Computed values

r²SCAN ΔSCF on r²SCAN+rVV10 geometries predicts that a Si atom (bonded to 3 C and N) of intact adsorbed SiMe3(NMe2) on bare (11-20) face of 4H-SiC (areal coverage of 0.93 per square nanometer) (remark: its lab check passed, but had no case like this; at best metastable, as a reacted form is lower) has a Si 2p3/2 binding energy (referenced to the vacuum level of the adsorbate-free surface, calibrated to one measured line) of 106.79 eV, a Si 2p3/2 binding energy shift relative to the substrate peak of 1.25 eV, a Si 2p3/2 initial-state shift vs. the substrate line of 0.33 eV and a Si 2p3/2 XPS shift due to final-state effects, measured from the substrate's own peak of 0.92 eV.